Computed values

[PBE0] AlN, defect pair of Ge replacing Al and Ge replacing Al (remark: the host may rearrange around Ge_Al–Ge_Al(-2)): (2-/0) CTL above the VBM = 5.46 eV